Calculated properties

Ca7SnN6 (Ibam, orthorhombic), 300 K | r²SCAN | lattice thermal conductivity (a) 2.9 W/(m K) | lattice thermal conductivity (b) 3.2 W/(m K) | lattice thermal conductivity (c) 2.4 W/(m K)
ordered Cd0.75Zn0.25O (P-43m, cubic), electrons as charge carriers | HSE06 + SOC | Seebeck coefficient at 600 K (doping 1e+18 per cm³) -363 μV/K | Seebeck coefficient at 600 K (doping 1e+19 per cm³) -179 μV/K | Seebeck coefficient at 600 K (doping 1e+20 per cm³) -58 μV/K